First-principles data

compound, symmetry, functional, highest phonon frequency at q = 0 for the cell used in the calculation [1/cm]
TeMoO₆, "I4/m, tetragonal", DFT-PBE, 923.0
InAgO, Cmme, PW91, 415.2